DFT results

Compound, Space group, Case, Method, Calculated largest gap near EF [eV], Calculated HOMO-LUMO energy gap ΔEHL [eV]
tetragonal Zn2SnSe4, "P-42m, no. 111", "neutral V_Sn center, 28-atom host supercell", HISS, 1.940, 1.940
monoclinic SrScCuTe3, "P2_1/m, no. 11", "neutral Te_Cu center, 24-atom host supercell", HSE06, 0.334, 0.000